[r2SCAN+rVV10 with HSE06's edges] Ca2HfGeO6 (P21/c), partner: Al(001): Φ_Bn at the interface with Al(001) (r2SCAN+rVV10 with HSE06 band edges) = 2.53 eV, hole Schottky barrier at the Al(001) contact from r2SCAN+rVV10 with HSE06 band edges = 3.80 eV